CsRbPb₂Br₆ (I4̄2m) by r2SCAN+rVV10 => electron density-of-states effective mass 0.57 m₀, lightest principal electron mass 0.10 m₀, m*e along the heaviest axis 1.36 m₀, splitting between the lowest and next conduction bands at the conduction band minimum 0.40 eV, valence-band DOS effective mass 0.27 m₀, hole effective mass in the lightest direction 0.22 m₀
stannite Cu₂CdSnS₄ (I4̄2m) by r2SCAN meta-GGA => electron density-of-states effective mass 0.09 m₀, lightest principal electron mass 0.08 m₀, m*e along the heaviest axis 0.11 m₀, splitting between the lowest and next conduction bands at the conduction band minimum 1.99 eV, valence-band DOS effective mass 1.75 m₀, hole effective mass in the lightest direction 0.86 m₀
CsNaSn₂O₃ (R32) by r2SCAN+rVV10 => electron density-of-states effective mass 0.82 m₀, lightest principal electron mass 0.48 m₀, m*e along the heaviest axis 0.67 m₀, splitting between the lowest and next conduction bands at the conduction band minimum 0.78 eV, valence-band DOS effective mass 0.41 m₀, hole effective mass in the lightest direction 0.34 m₀
Mn₃SeS₂ (Immm) by r2SCAN+rVV10 => electron density-of-states effective mass 3.41 m₀, lightest principal electron mass 1.30 m₀, m*e along the heaviest axis 2.35 m₀, splitting between the lowest and next conduction bands at the conduction band minimum 0.49 eV, valence-band DOS effective mass 0.50 m₀, hole effective mass in the lightest direction 0.22 m₀